Ba4CeS6 (space group R-3c) / r2SCAN+rVV10 / hole eff. mass (ab plane) 2.9 mₑ / hole effective mass along [001] 5.1 mₑ
Na2InO2F (space group Pmmn) / r²SCAN / a-axis hole effective mass 0.48 mₑ / hole effective mass along the b axis 16 mₑ
CaSi(BO3)2 (space group R-3) / r²SCAN / hole eff. mass (ab plane) 3.2 mₑ / hole effective mass along [001] 9.2 mₑ
TcCrF6 (space group C2/m, monoclinic) / r2SCAN+U / effective mass of holes at 4° to the bc-plane normal 1.3 mₑ / hole effective mass along the b axis 4.9 mₑ / effective hole mass along a direction tilted 4° from the c axis 5.4 mₑ
Er3NdS6 (space group P21/m, monoclinic) / r²SCAN / hole effective mass along a direction 3° from [10−1] 0.34 mₑ / hole effective mass along the b axis 1.4 mₑ / hole effective mass along a direction 4° from [101] 2.0 mₑ
Zr6Ba2BBr17 (space group I4/m, tetragonal) / r2SCAN+rVV10 / hole eff. mass (ab plane) 35 mₑ / hole effective mass along [001] 0.87 mₑ
ZnSbF5 (space group P21/c, monoclinic) / r²SCAN / effective hole mass along a direction tilted 14° from the c axis 1.6 mₑ / hole effective mass along the b axis 4.8 mₑ / effective mass of holes at 14° to the bc-plane normal 7.9 mₑ
Ba2FeMoO6 (barium iron molybdenum oxide) (space group Immm, orthorhombic) / r2SCAN+U / hole effective mass along [001] 2.0 mₑ / a-axis hole effective mass 4.2 mₑ / hole effective mass along the b axis 6.3 mₑ
Pb5V3O12Cl (space group P63/m) / r²SCAN / hole eff. mass (ab plane) 1.2 mₑ / hole effective mass along [001] 1.6 mₑ
UCe2Cs3S6 (space group C2/m, monoclinic) / r2SCAN+rVV10 / effective hole mass along a direction 2° from the a axis 34 mₑ / hole effective mass along the b axis 34 mₑ
BiLi3O4 (space group P42/mnm, tetragonal) / r²SCAN / hole eff. mass (ab plane) 4.5 mₑ / hole effective mass along [001] 2.8 mₑ
BeZnTe2 (space group Pmn21, orthorhombic) / r2SCAN+rVV10 / a-axis hole effective mass 0.19 mₑ / hole effective mass along [001] 0.57 mₑ / hole effective mass along the b axis 6.1 mₑ
NaGeAsSe3 (space group P21/m, monoclinic) / r2SCAN+rVV10 / hole effective mass along the b axis 0.36 mₑ / hole effective mass m_h* at 6° from the (001) normal 0.45 mₑ / effective hole mass along a direction 6° from the a axis 4.6 mₑ
CsICl2 (cesium dichloroiodate) (space group R-3m, rhombohedral) / r2SCAN+rVV10 / hole eff. mass (ab plane) 2.2 mₑ / hole effective mass along [001] 0.94 mₑ
PuBiSr2O6 (space group C2/m, monoclinic) / r²SCAN / effective hole mass along a direction tilted 8° from the c axis 4.6 mₑ / hole effective mass along the b axis 8.7 mₑ / effective mass of holes at 8° to the bc-plane normal 10 mₑ
Mo2Dy5O12 (space group C2, monoclinic) / r2SCAN+U / effective hole mass along a direction 3° from the a axis 13 mₑ / hole effective mass along the b axis 49 mₑ
Ti3O5 (space group P2/c) / r2SCAN+U / effective mass of holes at 5° to the bc-plane normal 5.2 mₑ / hole effective mass along the b axis 7.2 mₑ / effective hole mass along a direction tilted 5° from the c axis 26 mₑ
TbBrCl2 (space group C2/m, monoclinic) / r2SCAN+rVV10 / hole effective mass along a direction 4° from [101] 0.70 mₑ / hole effective mass along the b axis 2.7 mₑ / hole effective mass along [10−1] 5.2 mₑ
Am2Ra3O5Te (space group Pmmm, orthorhombic) / r²SCAN / hole effective mass along the b axis 3.4 mₑ
NpMnLi2S4 (space group P2/m, monoclinic) / r²SCAN / hole effective mass along the b axis 0.52 mₑ / hole effective mass along [001] 6.0 mₑ
SnMgTl2Se4 (space group I-42m, tetragonal) / r2SCAN+rVV10 / hole eff. mass (ab plane) 0.36 mₑ / hole effective mass along [001] 2.6 mₑ
KSc5S8 (space group C2/m) / r²SCAN / hole effective mass along the b axis 0.51 mₑ / effective mass of holes at 4° to the bc-plane normal 0.63 mₑ / effective hole mass along a direction tilted 4° from the c axis 3.0 mₑ
Cr3Ba5O13 (space group P21, monoclinic) / r2SCAN+U / hole effective mass along [001] 22 mₑ
Au3Rb2FrSb2 (space group R-3m, rhombohedral) / r2SCAN+rVV10 / hole eff. mass (ab plane) 0.67 mₑ / hole effective mass along [001] 0.34 mₑ